Computed values

1. gas-phase dissociation MoCl4(NCMe) → MoCl3(NCMe) + Cl, NCMe: acetonitrile: B2GP-PLYP-D3(BJ)//ωB97X-D3(BJ) (remark: not checked against measurements) bond dissociation energy at 0 K 3.54 eV
2. dissociation of gaseous GeH₂(AsH₃) into GeH₂ and AsH₃: ωB97M-V//ωB97X-D3(BJ) (remark: not checked against measurements) bond dissociation energy at 0 K 0.60 eV
3. dissociation of gaseous CF₃CF₂CHF₂ into C₂F₅ and CHF₂, parent molecule: 1,1,1,2,2,3,3-heptafluoropropane: PBE0-D3(BJ)//ωB97X-D3(BJ) (remark: not checked against measurements) bond dissociation energy at 0 K 3.65 eV
4. Cl atom loss from gaseous SeHCl to form SeH: CCSD(T)//ωB97X-D3(BJ) (remark: not checked against measurements) bond dissociation energy at 0 K 2.45 eV